formula  symmetry  system  functional  remark  surface energy per unit area [J m-2]
(010)-oriented Zn₂MgSe₃ surface  #9  -  r2SCAN+rVV10  -  0.57
(101̄1)-oriented AlB2-type Al₂Th surface  -  -  DFT (LDA)  -  1.46
(102)-oriented ordered Ga₀.₇₅Al₀.₂₅Sb surface  #121  -  DFT (r2SCAN)  -  0.59
(112)-oriented Pd₅ZrSi surface  #123  -  DFT (r2SCAN)  -  1.60
(011̄2)-oriented Ni₉Ti₂Zr surface  #166  treated as non-magnetic  DFT (r2SCAN)  -  2.48
(311)-oriented Co₃O₄ surface  #227  -  DFT (r2SCAN)  may be polar  1.98
(111)-oriented ZnPt₃Hf₂ surface  #99  -  DFT (r2SCAN)  -  1.71
(110)-oriented Ga₃SmSrO₇ surface  #35  -  DFT (r2SCAN)  -  1.57
(101̄7)-oriented FeMo₄Ta₅ surface  #166  -  DFT (r2SCAN)  -  3.01
(0001)-oriented SnPdLi₄ surface  #156  -  DFT (r2SCAN)  -  0.58
HfTiInN  P-3m1  (0001) surface  DFT (r2SCAN)  -  1.89
(100)-oriented TlPd₅As surface  #123  -  DFT (r2SCAN)  -  1.27